Computed values

Ti_3 cluster supported on a WS2 monolayer, lowest-energy structure lying parallel to the surface
functional: r2SCAN+rVV10
shortest intracluster Ti–Ti distance: 2.65 Å
d_min to surface S: 2.26 Å
qB(cluster): 2.71 e
Hirshfeld net spin population N↑ − N↓ of the cluster: 0.0 μ_B
adhesion energy relative to the free cluster frozen in its supported geometry (positive = bound): 6.11 eV

adsorbed titanium cluster of 5 atoms on clean TiC(100), energetically preferred 3D or upright adsorption geometry
functional: r2SCAN+rVV10
shortest intracluster Ti–Ti distance: 2.50 Å
d_min to surface C: 1.95 Å
qB(cluster): 2.18 e
Hirshfeld net spin population N↑ − N↓ of the cluster: 4.6 μ_B
adhesion energy relative to the free cluster frozen in its supported geometry (positive = bound): 11.49 eV